{"formula": "amorphous mixed oxide of indium, gallium and zinc in the atomic proportions 5:1:6", "case": "In atom (bonded to 4 O; 3.27 Å from the defect) at interstitial H (charge +1; as a hydroxyl; nearest metals Zn at 2.4 Å, Zn at 2.6 Å, In at 2.7 Å, In at 2.9 Å and Zn at 3.0 Å)", "xc": "HSE06 on r2SCAN geometries", "remark": "such values missed their lab check, which had only other elements; a learned potential made the glass", "quadrupole coupling constant C_Q of ¹¹⁵In [MHz]": -178}
{"formula": "bare TiN(100)", "case": "full inhibitor layer of butylsilane (bound by SiH3(nBu) → SiC4H11* + ½ H2), 1.78 nm² cell, 5.6 molecules per nm²", "xc": "RPBE//r2SCAN+rVV10", "remark": "r2SCAN+rVV10 missed its lab check on layers' densities and losses; its electronic state is in doubt; the full layer is unfavourable at 200 °C and 100 Pa", "average reaction energy per molecule [eV]": 0.99, "reaction energy for returning the most weakly bound molecule to the layer [eV]": 2.08}
{"formula": "H interstitial defect near the Al2O3–GaN(0001) interface", "case": "2.5 Å into GaN, measured from its Ga-face (0001) junction with Al2O3 (interface 1), N coordination 1 at defect charge +1, Ga coordination 2 at defect charge -1", "xc": "HSE", "remark": "one site in one model; one charge is only metastable; its depth differs with its charge; this method missed its lab check; includes rebonding", "defect level above the GaN VBM for a change of charge from 0 to +1 with atoms frozen in the initial-state geometry [eV]": -0.29, "E_relax after vertical transition (0 → +1) [eV]": 4.62, "configuration coordinate displacement ΔQ for the +1/0 transition [amu^½ Å]": 9.8}
{"formula": "Si", "sg": "Fd-3m", "case": "recoiling Si atom, bonded to 4 Si, 144-atom cell at 0 K, kicked along [1 0.31 -0.38], 56° from pointing at a bonded neighbour, on a line that passes 0.2 Å from the Si atom 4.5 Å ahead, one trajectory after a recoil of 17.2 eV", "xc": "r2SCAN molecular dynamics", "time to peak potential energy [fs]": 102.8, "PKA displacement at the potential energy maximum [Å]": 3.32, "closest approach between any two silicon atoms in the cell [Å]": 1.80}
{"formula": "bare α-Al2O3(0001)", "case": "surface O atom (bonded to 2 Al, and to Hf of the adsorbate; 0.1 Å above the adsorbate-free surface's top heavy atom) beside the adsorbed product of the step HfCl4 → HfCl3* + Cl*, coverage 0.73 per nm²", "xc": "r2SCAN+rVV10", "remark": "the product may have lower forms", "minimum bond distance r_min(O–Al) [Å]": 1.78, "largest bonded O–Al distance [Å]": 1.85, "d(O–Hf_ads) [Å]": 2.20}
{"formula": "2H-tungsten disulfide", "case": "defect pair of hydrogen at an interstitial site and a missing sulfur atom, 2H polytype, at the measured lattice, charge +1, atom: W with 1 H at 2.05 Å and 5 S at 2.39 to 2.40 Å, 2.0 Å from the defect", "xc": "r²SCAN", "QTAIM atomic charge of W in the ground state [e]": 1.30}
{"formula": "gas-phase dissociation HfH(NMe2)3⁺ → HfH(NMe2)2⁺ + NMe2", "xc": "ωB97M-V//ωB97X-D3(BJ)", "remark": "not checked against measurements", "ΔE of dissociation at 0 K [eV]": 2.63}
{"formula": "amorphous SiO2 with 4.1 OH per nm²", "case": "bis(ethylcyclopentadienyl)ruthenium adsorbed on a full inhibitor layer of dichlorodimethylsilane (bound by SiMe2Cl2 + H* → SiC2H6Cl* + HCl; 2.8 per nm²), 1.45 nm² cell", "xc": "HSE06-D3(BJ)//r2SCAN+rVV10", "remark": "not checked against measurements; one patch of a glass that a learned potential made; the slab has a lower form", "energy of molecular adsorption, with negative values meaning bound [eV]": -0.68}
{"formula": "an extra K atom in amorphous GeO2", "case": "charge +1, mean over cells' lowest sites", "xc": "r²SCAN", "remark": "a learned potential made the glass", "Bader effective charge of K, positive for electron loss [e]": 0.93, "total spin moment of the cell [μB]": 0}
{"formula": "cubic rhodium (Rh)", "sg": "Fm-3m", "case": "Cd_Rh at the (111) intrinsic stacking fault", "xc": "PBEsol on r2SCAN geometries", "remark": "not checked against measurements", "segregation energy at the site closest to the fault plane (negative = bound) [eV]": -0.130}
{"formula": "SiH + H⁺ + 2e⁻ channel in the electron ionization of gas-phase SiH2", "xc": "r2SCAN-D4//ωB97X-D3(BJ)", "remark": "not checked against measurements", "thermochemical onset at 0 K [eV]": 16.72}
{"formula": "the gas-phase dissociative ionization e⁻ + SiMe2(SiH3) → SiMe(SiH3)⁺ + CH3 + 2 e⁻", "xc": "ωB97M-V//ωB97X-D3(BJ)", "remark": "not checked against measurements", "thermochemical onset at 0 K [eV]": 10.41}
{"formula": "w-GaN with 25% Sc on the cation sublattice, ordered as complete columns parallel to c", "case": "unstrained Ga36Sc12N48 supercell", "xc": "HSE06 on r2SCAN+rVV10 geometries", "remark": "this method missed its lab check", "calculated band-gap energy (counting any defect levels) [eV]": 3.7}
{"formula": "amorphous In-Zn oxide (In:Zn = 1:3)", "case": "O atom (bonded to 2 In and 2 Zn; 2.57 Å from the defect) at interstitial H (charge -1; as H on metal; nearest metals In at 2.0 Å, In at 2.1 Å, Zn at 2.4 Å, Zn at 2.6 Å and Zn at 2.7 Å)", "xc": "r²SCAN", "remark": "such values missed their lab check; a learned potential made the glass; usually not the lowest form at this charge", "C_Q(¹⁷O) [MHz]": 3.60, "EFG tensor asymmetry": 0.46}
{"formula": "zinc oxide (ZnO)", "case": "defect pair of a missing zinc atom and a magnesium-for-zinc substitution, charge 0, spin 1, about C1 symmetry, nucleus: Zn with 4 O at 1.93 to 2.01 Å, 3.97 Å from the atom with the most spin", "xc": "DD-PBE0 on HSE06 geometries", "C_Q(⁶⁷Zn) [MHz]": 16.8, "N↑ − N↓ in the atom's Voronoi cell [electrons]": 0.009}
{"formula": "gas-phase reaction Hf(N(CH3)2)3Cp + cyclo[OSiH2OSiH2] → Hf(OSiH2OSiH2N(CH3)2)(N(CH3)2)2Cp", "case": "second reactant: a molecular model of a siloxane ring of two Si; surface modeled: silica", "xc": "ωB97M-V//ωB97X-D3(BJ)", "Eckart tunneling coefficient of the highest-lying transition state at 100 °C": 1, "Eckart tunneling coefficient of the highest-lying transition state at 200 °C": 1, "Eckart tunneling coefficient of the highest-lying transition state at 300 °C": 1, "Eckart tunneling coefficient of the highest-lying transition state at 400 °C": 1}
{"formula": "Pca2_1 Hf0.5Zr0.5O2 (001) slab in vacuum (6 cation layers)", "case": "polar axis c, Hf and Zr in alternate planes, at +1.5% biaxial strain, with 1 × (OH⁻ added on the positive face and H⁺ added on the negative face) per 27 Å² cell", "xc": "r2SCAN+rVV10", "remark": "not checked against measurements", "cation interlayer distance d_1,2, counted from the positive polar face [Å]": 2.390, "cation interlayer distance d_2,3, counted from the positive polar face [Å]": 2.485, "cation interlayer distance d_3,4, counted from the positive polar face [Å]": 2.487, "cation interlayer distance d_4,5, counted from the positive polar face [Å]": 2.522, "cation interlayer distance d_5,6, counted from the positive polar face [Å]": 2.468}
{"formula": "amorphous phase of La2Si2O7", "case": "reaction La-O + H2O → La-OH + H-O of one molecule with one La-O bond, reaction at one typical 2.51 Å bond, where the attacked La has 7 O ligands and the departing O binds 1 Si and 2 La at 97° and 136° to that bond", "xc": "PBE0-D3(BJ) on r2SCAN+rVV10 geometries", "remark": "barely checked against measurements; a learned potential made the glass; other bonds change too; probably about 0.2 eV too low, to judge by coupled cluster on molecules; the search is unsure in glasses with a metal", "transition-state energy relative to the gas-phase molecule and pristine glass [eV]": 0.24, "E_act with respect to the molecule's most favorable state next to the bond [eV]": 0.53}
{"formula": "Pca2_1 HfO2 (001) slab in vacuum (6 cation layers)", "case": "slab at +1.5% equibiaxial strain, polar axis along [001], coverage of 1 OH⁻ (positive face) and 1 H⁺ (negative face) per 27 Å²", "xc": "r2SCAN+rVV10", "remark": "not checked against measurements", "mean cation Bader charge Q_B in cation layer 1 from the positively polarised surface [e]": 2.62, "mean cation Bader charge Q_B in cation layer 2 from the positively polarised surface [e]": 2.66, "mean cation Bader charge Q_B in cation layer 3 from the positively polarised surface [e]": 2.67, "mean cation Bader charge Q_B in cation layer 4 from the positively polarised surface [e]": 2.67, "mean cation Bader charge Q_B in cation layer 5 from the positively polarised surface [e]": 2.66, "mean cation Bader charge Q_B in cation layer 6 from the positively polarised surface [e]": 2.62}
{"formula": "trisilylamine adsorbed on bare Co(0001)", "case": "1.19 intact molecules per nm²", "xc": "vdW-DF2", "remark": "the same calculation in r2SCAN+rVV10 missed its lab check; at best metastable, as a reacted form is lower in r2SCAN+rVV10", "binding energy to the surface (negative if bound) [eV]": -0.70}
{"formula": "gaseous CuCp(NH3)", "case": "name: ammine(cyclopentadienyl)copper", "xc": "ωB97M-V//ωB97X-D3(BJ)", "remark": "more diffuse functions might bind the anion more", "Cu 4s weight in the excess-electron MO of the relaxed anion [%]": 19, "H 1s weight in the excess-electron MO of the relaxed anion [%]": 10, "N 2s weight in the excess-electron MO of the relaxed anion [%]": 7, "contribution from outside the free atoms' occupied shells to the extra electron's orbital in the optimised anion [%]": 62, "r_rms of the extra electron's orbital in the relaxed anion [Å]": 4.1}
{"formula": "gaseous TeF5", "case": "name: tellurium pentafluoride", "xc": "ωB97X-D3(BJ)", "zero-point energy [eV]": 0.301, "min. harmonic vib. freq. [cm^-1]": 131, "highest harmonic frequency [cm^-1]": 734}
{"formula": "amorphous SiBCN with 8% H (modelled as Si28B24N54C8H10)", "case": "reaction Si-N + HF → Si-F + H-N of one molecule with one Si-N bond, at one 1.8 Å bond picked for a low transition state, with the attacked Si bonded to 3 N and 1 C, and the leaving N to 3 Si at angles of 100° and 107° to the bond", "xc": "r2SCAN+rVV10", "remark": "barely checked against measurements; the glass is a bond-switching model; this glass's gap and easiest reactions may be those of defects; probably about 0.2 eV too low, to judge by coupled cluster on molecules; the attacked bond doesn't fully break", "transition-state energy relative to the gas-phase molecule and pristine glass [eV]": -0.34, "E_act with respect to the molecule's most favorable state next to the bond [eV]": 0.57}
{"formula": "gas-phase reaction SiCl3CH3 → SiCl2CH3 + Cl", "xc": "ωB97M-V//PBE0-D3(BJ)", "remark": "not checked against measurements", "enthalpy of reaction at 298 K [kJ/mol]": 475.6}
{"formula": "bare Ru(0001) surface", "case": "reaction Hf(NMe2)4 → Hf(NMe2)3* + NMe2* (Hf(NMe2)4 = tetrakis(dimethylamido)hafnium) at a full inhibitor layer of hexafluoroacetylacetone (enol) (bound by Hhfac → C5HO2F6* + ½ H2; 2.5 per nm²), supercell area of 1.57 nm²", "xc": "rev-vdW-DF2//r2SCAN+rVV10", "remark": "not checked against measurements; the inhibitors move aside, over an unknown barrier", "ΔE_r for forming the adsorbed products from the non-interacting reactants [eV]": 0.31}
{"formula": "the reaction CH2CH* → C2H2* + H* on Si-terminated Mo3Si(110)", "xc": "harmonic transition-state theory on rev-vdW-DF2", "remark": "this method missed its lab check on barriers", "log10 k_f(200 °C) in s⁻¹": 6.9, "log10 k_f(300 °C) in s⁻¹": 8.0, "log10 k_f(400 °C) in s⁻¹": 8.7, "log10(k_rev/s⁻¹) at 300 °C, per site at unit coverages": 10.1}
{"formula": "the gas-phase reaction NiCp2 + HF → NiCpF + CpH", "xc": "PBE0-D3(BJ)", "remark": "not checked against measurements; the saddle lies below the separated products; the barrier from the reactants' complex may be much higher", "ΔH^‡ at 298 K for one step, referenced to isolated reactants [kJ/mol]": 59.7, "activation entropy at 298 K and 1 bar for a single step, relative to separated reactants [J/(mol K)]": -115}
{"formula": "Σ33 (714)[11-2] symmetric tilt grain boundary in bcc Ta", "xc": "r²SCAN", "nearest-neighbor Ta-Ta distance (shortest) [Å]": 2.62}
{"formula": "gaseous Rh(EtCp)", "xc": "PBE0-D3(BJ)//ωB97X-D3(BJ)", "remark": "the singlet is spin-contaminated, so the true gap may be twice this", "singlet–triplet gap (E_S − E_T) [kJ/mol]": 25.5}
{"formula": "bare β-Si3N4(0001)", "case": "Zr atom (bonded to 4 Cl, and to 3 N of the surface) of intact adsorbed ZrCl4, coverage 0.67 per nm²", "xc": "r2SCAN ΔSCF on r2SCAN+rVV10 geometries", "remark": "not checked against measurements; the surface is metastable, as it has a lower form; less sure for a transition metal in a compound", "initial-state contribution to the zirconium 3d5/2 chemical shift from zirconium with 4 bonded chlorine neighbours in ZrCl4 vapour [eV]": -0.08}
{"formula": "t-phase Hf0.5Zr0.5O2 (P42/nmc) with 18.8% Er (cation-site basis) and 4.69% compensating O vacancies (O-site basis)", "case": "unstressed, disorder represented by a single Hf13Zr13Er6O61 quasirandom cell", "xc": "r²SCAN", "remark": "the same calculation in r2SCAN+rVV10 missed its lab check; the tetragonal cell is distorted, and is tetragonal only on average; nearer to cubic than to tetragonal", "mean static dielectric constant at fixed strain": 30.9, "lowest principal low-frequency permittivity at constant strain, electronic plus ionic": 26.8, "intermediate principal static dielectric constant (strain-clamped)": 27.0, "maximum principal value of the clamped static dielectric tensor (constant strain)": 38.9}
{"formula": "wurtzite GaN with 16.7% Er on the cation sublattice", "case": "unstressed, disorder represented by a single Ga40Er8N48 quasirandom cell", "xc": "HSE", "remark": "not checked against measurements", "ε_⊥^S (static, E ⊥ c)": 10.02, "static relative permittivity ε_r along c at constant strain": 11.85}